Simulation summary

compound & space group & functional & average distance from Mo to its 2 nearest neighbors [Å] & average distance from Nb to its 2 nearest neighbors [Å] \\
\hline
NbMoCr3C2 & Cm & r2SCAN & 2.276 & 2.341 \\